DFT results

[r2SCAN+rVV10 with HSE06 band edges + a hydrogenic model with r2SCAN's band mass] rhombohedral Bi₂Te₃ (#166), Cu_{Bi} defect (remark: spin-orbit coupling matters here, and is left out; less sure for a partly filled d or f shell; this method missed its lab check): transition level above valence band (0/-1) = 0.00 eV, transition level below conduction band (0/-1) = 0.84 eV, transition level above valence band (-1/-2) = 0.00 eV, transition level below conduction band (-1/-2) = 0.84 eV
[PBE0-D3(BJ)//ωB97X-D3(BJ)] gaseous PtO, name: platinum monoxide (remark: the singlet is spin-contaminated, so the true gap is probably about twice this): electronic energy of the singlet relative to the triplet = 0.33 eV